Calculated properties

MgLa2SnO6 (R-3), (11-20) surface, 11.4 Å film | r2SCAN | calculated smallest direct gap 3.249 eV
Rb2TiBr4I2 (C2/m, monoclinic), (0 1 0) surface, 7.5 Å thick | PBEsol | calculated smallest direct gap 1.299 eV
RbGaP (C2/m, monoclinic), (0 1 0) surface, 4.0 Å thick | HSE06 | calculated smallest direct gap 1.138 eV
Cd3SnSe4 (I-42m), (100) surface, 12.5 Å film | HSE06 | calculated smallest direct gap 1.165 eV
Nb3TeI7 (P3m1, trigonal), ultrathin sheet, 3 layers thick | r2SCAN+D3(BJ) (remark: doubtful: the gap is so narrow that the bands may be crossed or inverted) | calculated smallest direct gap 0.035 eV
KLiCu2Cl4 (I222), (001) surface, 12.0 Å film | HISS | calculated smallest direct gap 4.599 eV
ZrSn2Se6 (R-3), sheet, 3 layers | rVV10 (remark: doubtful: the gap is so narrow that the bands may be crossed or inverted) | calculated smallest direct gap 0.206 eV
SbSeCl (P21/m), sheet, 2 layers | HSE12s | calculated smallest direct gap 1.773 eV